Simulation summary

[r2SCAN+rVV10 shifted to the HSE06 gap] Y2GeBr2 (P-3m1): index of refraction at 589 nm for light polarized perpendicular to the c-axis = 2.34, refractive index n_c at 589 nm = 3.15
[DFT (r2SCAN)] Ag1 Pt15 Zn4 (P4/mmm): Pt 5d partial density of states at the Fermi level per eV per Pt atom = 0.87, Ag 4d partial density of states at the Fermi level per eV per Ag atom = 0.13, Zn 3d partial density of states at the Fermi level per eV per Zn atom = 0.016
[DFT (r2SCAN)] F5 K2 Tl1 (Pnma): theoretical spin-orbit-corrected direct band-gap energy = 3.89 eV
[r2SCAN+rVV10] Cu1 K2 S8 U3 (R3m): saturation magnetisation μ_0M_s = 0.14 T, DOS spin polarization at E_F = 100 %